Calculated properties

PBE+D3(BJ) run on orthorhombic MoSe8Ta2W (Imm2, #44) finished: formation energy = -0.70 eV per atom
GGA-PBE run on ThCr2Si2-type BaPd2As2 (I4/mmm), neutral Pd vacancy, 25-atom cell finished: average DOS within approximately ±0.4 eV of the Fermi level = 0.519 states/eV per atom